Cs2MnBr6, film, in (111) orientation,, roughly 12 angstroms thick, using the ordered phase's crystallographic axes, outermost cesium atoms replaced by potassium
functional: DFT (LDA)
E_vac − E_CBM: 5.39 eV

MgZn2P2 (11-20) surface (P-3m1, No. 164), 7.8-Å-thick slab
functional: WC
ionization potential: 4.65 eV

strontium orthostannate (Sr2SnO4) (P42/ncm, No. 138), Fe incorporated on the Sn sublattice (Fe_Sn), 1 out of 4
functional: DFT-r2SCAN
cell length a: 5.713 Å
lattice parameter c: 12.43 Å
average distance from the dopant site to its 6 nearest neighbors: 1.950 Å
relative change in volume per atom: -2.605 %

AuZn4Ga (P4/mmm)
functional: DFT-HSE06
density of states within about 0.4 eV of the Fermi energy: 0.184 states/eV per atom

HgIn2PbCl4 (C2/m, No. 12)
functional: DFT-r2SCAN
cell length a: 13.21 Å
unit-cell edge length b: 4.380 Å
lattice parameter c: 9.031 Å

Zr2PdS4 (I41/amd, No. 141), neutral interstitial S (S_i), 28-atom host supercell, chemical potentials taken from the elemental phases
functional: MS0
remark: doubtful: it includes the strain energy of another functional's geometry
E_form: 0.99 eV

Au3InBi2 (C2/m, No. 12), Zn incorporated on the In sublattice (Zn_In), 1 out of 6
functional: DFT-PBEsol
cell length a: 7.610 Å
unit-cell edge length b: 13.61 Å
lattice parameter c: 5.515 Å
average distance from the dopant site to its 6 nearest neighbors: 2.698 Å
relative change in volume per atom: -0.974 %

Ba2HgAsBi (100) surface (Cmc21, No. 36), 7.2-Å-thick slab
functional: HSE12
ionization potential: 3.82 eV

BaPdO3 (C2/m), (010) surface, 8.4 Å film
functional: DFT-HSE06
mean nearest-neighbour (NN) spacing: 2.112 Å
slab thickness between the outermost nuclei: 8.080 Å
shortest interatomic contact: 1.955 Å

MgIn2 (C2/c), (001) surface, 13.7 Å film
functional: DFT-PBEsol
density of states within about 0.2 eV of the Fermi energy: 0.416 states/eV per atom

TiRhCuSn (110) surface (F-43m, No. 216), 4.4-Å-thick slab
functional: optB88-vdW
WF: 4.50 eV

IrNiO4, film, in (010) orientation,, t_film ≈ 12 Å, surface ∥ parent {110}_tet
functional: PBEsol+DMFT
largest lasting magnetic moment of any d shell in the paramagnetic regime: 1.320 μ_B
largest instantaneous d-shell magnetic moment: 1.630 μ_B

Li2Ba2PSb (P-6m2, No. 187)
functional: r²SCAN+D4
electron effective mass m*: 0.40 m0

TiMnRuAl (F-43m, No. 216)
functional: rev-vdW-DF2
net magnetic moment μ: 0.48 μB/atom

HfZr2Se3Te3, Sb incorporated on the Te sublattice (Sb_Te) (site 3 of 3) in a sheet, 1 out of 9
functional: r²SCAN+SOC
WF: 5.28 eV

In3Al2Sb5 (11-20) surface (R3m, No. 160), 9.0-Å-thick slab
functional: TPSS
E_vac − E_CBM: 3.87 eV

LiTaCoGa (F-43m, No. 216), Hf incorporated on the Ta sublattice (Hf_Ta), 1 out of 8
functional: MACE-MPA-0 (machine-learned potential)
substitution energy: -0.50 eV

Li2SrAg2P2 (R-3m), S substituting for P, 1 in 8
functional: DFT-HSE06
density of states within about 0.4 eV of the Fermi energy: 0.122 states/eV per atom

Ni2CuAl2 (11-20) surface (P3m1, No. 156), 4.0-Å-thick slab
functional: SevenNet-l3i5 (machine-learned potential)
surface formation energy: 1.45 J m⁻²

Ir3RhAl4 (I4/mmm, No. 139), Pb incorporated on the Al sublattice (Pb_Al), 1 out of 16
functional: DFT-r2SCAN
cell length a: 4.182 Å
lattice parameter c: 12.57 Å
average distance from the dopant site to its 8 nearest neighbors: 2.734 Å
relative change in volume per atom: 2.830 %

PtPd2Ag6 (100) surface (C2/m, No. 12), 12.7-Å-thick slab
functional: DFT-HSE06
remark: doubtful: it includes the strain energy of another functional's geometry
surface formation energy: 1.11 J m⁻²

MgAs2P2 (P21/c, No. 14)
functional: DFT-PBEsol
volume: 21.2 Å^3/atom

Ca5Mg4Al (110) surface (P4/mmm, No. 123), 8.2-Å-thick slab
functional: DFT-PBEsol
density of states within about 0.2 eV of the Fermi energy: 0.913 states/eV per atom

RhAsS (Pca21), Ir substituting for Rh, 1 in 8
functional: r²SCAN+rVV10
remark: doubtful: it includes the strain energy of another functional's geometry
substitution energy: 0.14 eV